amorphous In-Zn oxide (In:Zn = 1:5), In atom (bonded to 5 O at 2.08 to 2.28 Å), defect-free, quenched sample 5 by LAK on r2SCAN geometries (remark: such values missed their lab check, which had only other elements; a learned potential made the glass) => ¹¹⁵In quadrupolar coupling constant C_Q 331 MHz
amorphous In-Zn oxide (In:Zn = 2:1), O atom (bonded to 2 In and 1 Zn; to 3 In and 1 Zn without the defect; 2.78 Å from the defect) at an O vacancy (charge +2; the missing O was bonded to 1 In and 3 Zn; nearest metals Zn at 1.8 Å, Zn at 2.0 Å, In at 2.7 Å, Zn at 2.7 Å and In at 3.3 Å) by DFT-r2SCAN (remark: such values missed their lab check; a learned potential made the glass) => ¹⁷O quadrupole coupling C_Q (eQV_zz/h) -2.50 MHz, asymmetry η_Q of the quadrupole coupling tensor 0.84
a-InGaZnO (In:Ga:Zn = 1:3:2), O atom (of a hydroxyl; neighbours Ga at 2.00 Å (which has 5 O), In at 2.38 Å (6 O); H at 0.966 Å; 0.97 Å from the defect) at interstitial H (charge -1; as a hydroxyl; nearest metals Ga at 2.4 Å, Ga at 2.7 Å, Ga at 2.7 Å, In at 2.7 Å and In at 2.8 Å) by HSE06 on r2SCAN geometries (remark: such values missed their lab check; a learned potential made the glass; metals trap two of the electrons, and in HSE06 such forms are almost never as stable as charge +1) => ¹⁷O quadrupole coupling C_Q (eQV_zz/h) -6.86 MHz, asymmetry η_Q of the quadrupole coupling tensor 0.26
Fd-3m diamond containing 2.8×10²¹ cm⁻³ of substitutional Tl (1.56% of all C sites), periodic dopants in charge state q = 0, undoped lattice parameters from r2SCAN, w/o SOC by LAK on r2SCAN geometries (remark: not checked against measurements) => ΔE_CBM (doped minus undoped, host cores aligned) 0.027 eV, band-unfolding weight of the CBM state 86 %, thallium character of the conduction band edge 2.9 %, CB edge exchange splitting (minority spin minus majority spin) 0.019 eV
gaseous RuH2(CO)2, name: dicarbonyldihydridoruthenium by binary-encounter-Bethe (BEB) theory on Hartree-Fock orbitals with an ωB97M-V threshold (remark: not checked against measurements) => rate coefficient for ionization by electron impact (Maxwell–Boltzmann distribution, k_BT_e = 2 eV) 4.9e-16 m³/s, rate coefficient for ionization by electron impact (Maxwell–Boltzmann distribution, k_BT_e = 3 eV) 3.2e-15 m³/s, rate coefficient for ionization by electron impact (Maxwell–Boltzmann distribution, k_BT_e = 5 eV) 1.8e-14 m³/s
hydroxylated monoclinic ZrO2(-111), with 4.5 bridging OH per nm², surface Zr atom (bonded to 6 O, and to N of the adsorbate; 1.3 Å below the adsorbate-free surface's top heavy atom) beside the adsorbed product of the step O-H* + O-Zr(NMe2)3* → (O)2Zr(NMe2)2* + HNMe2 (earlier: Zr(NMe2)4 binds at O-H and loses NMe2 as HNMe2), coverage 0.75 per nm² by r2SCAN+rVV10 (remark: the product may have lower forms) => smallest bond length d(Zr–O) 2.10 Å, max. Zr-O bond distance 2.22 Å, substrate–adsorbate bond distance d(Zr–N) 2.39 Å
Al₂SiO₅ glass, reaction Al-O + HCl → Al-Cl + H-O of one molecule with one Al-O bond, one typical site: 1.75 Å bond, attacked Al with 4 O neighbors, leaving O with 1 Si and 2 Al neighbors, angles to the bond 116° and 150° by r2SCAN on r2SCAN+rVV10 geometries (remark: barely checked against measurements; a learned potential made the glass; probably about 0.2 eV too low, to judge by coupled cluster on molecules; the search is unsure in glasses with a metal; the attacked bond doesn't fully break; a higher saddle may lie on the way) => transition-state energy relative to the gas-phase molecule and pristine glass 4.48 eV, reaction barrier measured from the molecule's most stable state beside the bond 0.55 eV
zinc on the aluminum site near the interface of a-Al₂O₃ on a-In₃GaZn₂O₈, 2.3 Å into the amorphous Al2O3 from interface 2, at a site bonded to 4 O, Fermi level at the VBM of amorphous In3GaZn2O8, against hcp Zn and fcc Al by DFT-r2SCAN (remark: one site in one model; not checked against measurements) => E^f (q = 0) 6.43 eV, E^f (q = -1) 5.89 eV
Al(Me-amd)(CH3)2 adsorbed on Rh(111), Me-amd: N,N'-dimethylacetamidinate by detailed balance with unit sticking on optB88-vdW//rev-vdW-DF2 (remark: the same calculation in rev-vdW-DF2 missed its lab check on binding energies; some starts fell apart, so it may be short-lived) => log10 of the desorption rate constant in s⁻¹ at 300 °C -0.2, log10 of the desorption rate constant in s⁻¹ at 400 °C 2.9
a-InGaZnO (In:Ga:Zn = 2:3:1), O atom (bonded to 1 In and 2 Ga; 2.98 Å from the defect) at an O vacancy (charge 0; the missing O was bonded to 2 In and 2 Ga; nearest metals In at 1.9 Å, Ga at 1.9 Å, Ga at 2.4 Å, In at 2.4 Å and In at 3.6 Å) by DFT-r2SCAN (remark: such values missed their lab check; a learned potential made the glass) => ¹⁷O quadrupole coupling C_Q (eQV_zz/h) 5.56 MHz, asymmetry η_Q of the quadrupole coupling tensor 0.52
amorphous In-Ga-Zn oxide (In:Ga:Zn = 1:4:1), O atom (bonded to 3 Ga; 2.86 Å from the defect) at interstitial H (charge +1; as a hydroxyl; nearest metals Ga at 2.5 Å, Ga at 2.6 Å, Ga at 2.6 Å, Ga at 3.1 Å and Ga at 3.2 Å) by HSE06 on r2SCAN geometries (remark: such values missed their lab check; a learned potential made the glass) => ¹⁷O quadrupole coupling C_Q (eQV_zz/h) 6.02 MHz
amorphous oxide of In and Ga in the atomic ratio 1:1, Ga atom (bonded to 5 O; 3.48 Å from the defect) at an O vacancy with one H 3.0 Å away (charge +1; as H on metal; the missing O was bonded to 2 In and 2 Ga; the metals nearest to the vacant site are In at 2.2 Å, Ga at 2.4 Å, Ga at 2.4 Å, In at 2.8 Å and Ga at 3.4 Å) by DFT-r2SCAN (remark: not checked against measurements; a learned potential made the glass; without the cell's charged background, about 0.2 eV higher per unit of positive charge; with the core hole its sign may differ) => initial-state ΔBE(Ga 1s) vs. the Ga mean in the defect-free film -0.11 eV, initial-state Ga 1s core-level shift (CLS) from the same atom's binding energy in the pristine structure -0.12 eV
amorphous oxide of Ga and Zn in the atomic ratio 2:1, O atom (bonded to 2 Ga and 1 Zn; 3.19 Å from the defect) at an O vacancy (charge +2; the missing O was bonded to 3 Ga; nearest metals Ga at 1.9 Å, Ga at 1.9 Å, Ga at 2.1 Å, Ga at 3.2 Å and Zn at 3.5 Å) by LAK on r2SCAN geometries (remark: such values missed their lab check; a learned potential made the glass; includes a lasting rearrangement of the glass) => ¹⁷O quadrupole coupling C_Q (eQV_zz/h) 4.09 MHz
a-InGaZnO (In:Ga:Zn = 2:1:3), O atom (bonded to 3 In and 1 Ga; 3.41 Å from the defect) at an O vacancy (charge +2; the missing O was bonded to 2 In and 1 Zn; nearest metals Zn at 2.4 Å, Zn at 2.6 Å, In at 2.7 Å, In at 3.0 Å and In at 3.1 Å) by DFT-r2SCAN (remark: not checked against measurements; a learned potential made the glass; without the cell's charged background, about 0.2 eV higher per unit of positive charge; with the core hole its sign may differ) => initial-state ΔBE(O 1s) vs. the O mean in the defect-free film 0.12 eV, initial-state O 1s core-level shift (CLS) from the same atom's binding energy in the pristine structure -0.02 eV
bare Al(111), ordered monolayer of the phosphonic acid C6H7O3P (R-PO(OH)2 → RPO3* + H2, R = phenyl), 4.15 molecules per nm², 2 per cell by rev-vdW-DF2 (remark: this kind of calculation missed its lab check) => monolayer thickness (top atom of the uncoated surface to top atom of the molecules, excluding H) 6.9 Å
3C-carborundum (F4̄3m, cubic), Va_Si–C_Si center, lowest formation energy configuration for each q by DFT-r2SCAN (remark: the spin is unsure; not checked against measurements) => lowest eigenvalue of the elastic dipole tensor in charge state 0 (positive for lattice expansion) -14.4 eV, P_2 (q = 0), elastic dipole tensor eigenvalue with P_1 ≤ P_2 ≤ P_3 (positive for expansion) -9.3 eV, largest eigenvalue of the defect force-dipole tensor at charge 0 (positive when the defect expands the lattice) -4.4 eV